| Formula | Space group | System | Method | Remark | Theoretical max. energy gap near EF [eV] | Theoretical occupied-unoccupied gap [eV] |
|---|---|---|---|---|---|---|
| monoclinic HgIn₂Se₂Te₂ | C2 | Pb_In (site 1 of 2), 1 out of 10 | DFT (r2SCAN) | doubtful: the moment doesn't fit the electron count, so bands are partly filled on this k-mesh | 0.492 | 0.000 |